Pt(CH3)2(CO)2* → Pt(CH3)(CO)2* + CH3* on Si-terminated PtSi(011) (b < a < c) by rev-vdW-DF2 (remark: it probably has a faster way to split) -> Pt-C distance in the transition state (breaking bond) 2.28 Å, magnitude of the transition state's imaginary frequency (rigid slab) 121 cm-1, net Bader charge on the adsorbate in the transition state -1.00 e, zero-point correction to the forward barrier -0.02 eV
reaction Pt(MeCp)(CH3)2* → Pt(CH3)2* + (MeCp)* on Pt(111) by rev-vdW-DF2 -> Pt-C distance in the transition state (breaking bond) 2.43 Å, magnitude of the transition state's imaginary frequency (rigid slab) 79 cm-1, net Bader charge on the adsorbate in the transition state 0.28 e, zero-point correction to the forward barrier -0.07 eV